Simulation summary

Calculations on Y2AtBr2 (#12) with r2SCAN+rVV10 yield a hole density of states mass of 11 m_e, an effective density of valence states at 300 K of 9.4e+20 per cm³ and a distance to the next valence band of 0.20 eV.
With r2SCAN+rVV10, we obtain for BiSbBr6 (#5) a hole density of states mass of 3.3 m_e, an effective density of valence states at 300 K of 1.5e+20 per cm³ and a distance to the next valence band of 0.48 eV.
Calculations on NbS2I2 (#2) with r2SCAN+rVV10 yield a hole density of states mass of 3.4 m_e, an effective density of valence states at 300 K of 1.6e+20 per cm³ and a distance to the next valence band of 0.51 eV.
With r2SCAN+rVV10, we obtain for AlS (#12) a hole density of states mass of 2.8 m_e, an effective density of valence states at 300 K of 1.1e+20 per cm³ and a distance to the next valence band of 0.96 eV.
Calculations on C12H13O9Rb (#2) with r2SCAN+rVV10 yield a hole density of states mass of 11 m_e, an effective density of valence states at 300 K of 9.3e+20 per cm³ and a distance to the next valence band of 0.09 eV.
Calculations on SnInBr2F (#11) with r2SCAN+rVV10 yield a hole density of states mass of 1.3 m_e, an effective density of valence states at 300 K of 3.7e+19 per cm³ and a distance to the next valence band of 0.10 eV.
With r2SCAN+U+rVV10, we obtain for TiOBr (Pmmn) a hole density of states mass of 5.8 m_e, an effective density of valence states at 300 K of 3.5e+20 per cm³ and a distance to the next valence band of its spin of 0.02 eV.
Calculations on HfMnSe3 (#40) with r2SCAN+rVV10 yield a hole density of states mass of 1.7 m_e, an effective density of valence states at 300 K of 5.7e+19 per cm³ and a distance to the next valence band of its spin of 0.14 eV.
Calculations on VCaTlO4 (#11) with r2SCAN+rVV10 yield a hole density of states mass of 2.3 m_e, an effective density of valence states at 300 K of 8.8e+19 per cm³ and a distance to the next valence band of 0.23 eV.
Calculations on BiAgO2 (#11) with r2SCAN+rVV10 yield a hole density of states mass of 9.5 m_e, an effective density of valence states at 300 K of 7.3e+20 per cm³ and a distance to the next valence band of 0.20 eV.
Calculations on BiO4N (#39) with r2SCAN+rVV10 yield a hole density of states mass of 14 m_e, an effective density of valence states at 300 K of 1.3e+21 per cm³ and a distance to the next valence band of 0.00 eV.
With r2SCAN+rVV10, we obtain for CdInF3 (C2/m) a hole density of states mass of 2.0 m_e, an effective density of valence states at 300 K of 7e+19 per cm³ and a distance to the next valence band of 2.06 eV.
With r2SCAN+rVV10, we obtain for C7H6NNaO3S2 (#19) a hole density of states mass of 15 m_e, an effective density of valence states at 300 K of 1.5e+21 per cm³ and a distance to the next valence band of 0.00 eV.
Calculations on Ga2AtBr (#12) with r2SCAN+rVV10 yield a hole density of states mass of 0.75 m_e, an effective density of valence states at 300 K of 1.6e+19 per cm³ and a distance to the next valence band of 0.38 eV.
Calculations on GeO2N (Pm) with r2SCAN+rVV10 yield a hole density of states mass of 5.6 m_e, an effective density of valence states at 300 K of 3.3e+20 per cm³ and a distance to the next valence band of 0.22 eV.
Calculations on KBr2F8 (#12) with r2SCAN+rVV10 yield a hole density of states mass of 9.7 m_e, an effective density of valence states at 300 K of 7.6e+20 per cm³ and a distance to the next valence band of its spin of 0.54 eV.
With r2SCAN+rVV10, we obtain for ordered Hg0.5Cd0.5Te (#60) a hole density of states mass of 2.8 m_e, an effective density of valence states at 300 K of 1.2e+20 per cm³ and a distance to the next valence band of 0.00 eV.
Calculations on C9H4Ag2N2O3 (#15) with r2SCAN+rVV10 yield a hole density of states mass of 2.9 m_e, an effective density of valence states at 300 K of 1.2e+20 per cm³ and a distance to the next valence band of 0.20 eV.
Calculations on MnNaBr3 (#40) with r2SCAN+U+rVV10 yield a hole density of states mass of 5.6 m_e, an effective density of valence states at 300 K of 3.3e+20 per cm³ and a distance to the next valence band of its spin of 0.01 eV.
With r2SCAN+rVV10, we obtain for SrGeI4 (#12) a hole density of states mass of 3.4 m_e, an effective density of valence states at 300 K of 1.6e+20 per cm³ and a distance to the next valence band of 0.52 eV.
Calculations on GaPbCl3 (#12) with r2SCAN+rVV10 yield a hole density of states mass of 3.7 m_e, an effective density of valence states at 300 K of 1.8e+20 per cm³ and a distance to the next valence band of 0.25 eV.
Calculations on NpHfS4 (C2/m) with r2SCAN+rVV10 yield a hole density of states mass of 9.7 m_e, an effective density of valence states at 300 K of 7.5e+20 per cm³ and a distance to the next valence band of its spin of 0.01 eV.
With r2SCAN+rVV10, we obtain for ScPaS4 (C2/m) a hole density of states mass of 1.4 m_e, an effective density of valence states at 300 K of 4e+19 per cm³ and a distance to the next valence band of 0.76 eV.
Calculations on GeOSe (#5) with r2SCAN+rVV10 yield a hole density of states mass of 1.4 m_e, an effective density of valence states at 300 K of 4.4e+19 per cm³ and a distance to the next valence band of 1.31 eV.
With r2SCAN+rVV10, we obtain for PaTl4S4 (#12) a hole density of states mass of 14 m_e, an effective density of valence states at 300 K of 1.3e+21 per cm³ and a distance to the next valence band of its spin of 1.40 eV.
Calculations on PbTiO3 (P21/m) with r2SCAN+rVV10 yield a hole density of states mass of 2.2 m_e, an effective density of valence states at 300 K of 8e+19 per cm³ and a distance to the next valence band of 0.00 eV.
With r2SCAN+U+rVV10, we obtain for MnCl3 (P-1) a hole density of states mass of 18 m_e, an effective density of valence states at 300 K of 2e+21 per cm³ and a distance to the next valence band of its spin of 0.23 eV.
Calculations on CdMn2Cl6 (C2/m) with r2SCAN+U+rVV10 yield a hole density of states mass of 5.5 m_e, an effective density of valence states at 300 K of 3.3e+20 per cm³ and a distance to the next valence band of its spin of 0.00 eV.
Calculations on GaAsS4 (#14) with r2SCAN+rVV10 yield a hole density of states mass of 3.6 m_e, an effective density of valence states at 300 K of 1.7e+20 per cm³ and a distance to the next valence band of 0.13 eV.
Calculations on C12H12NaO12Tb (C2221) with r2SCAN+rVV10 yield a hole density of states mass of 5.5 m_e, an effective density of valence states at 300 K of 3.2e+20 per cm³ and a distance to the next valence band of 0.26 eV.
Calculations on DyPaS4 (P2/m) with r2SCAN+rVV10 yield a hole density of states mass of 2.0 m_e, an effective density of valence states at 300 K of 6.9e+19 per cm³ and a distance to the next valence band of 0.49 eV.
With HSE06, we obtain for IrInBa2O6 (#12) a hole density of states mass of 6.3 m_e and an effective density of valence states at 300 K of 4e+20 per cm³.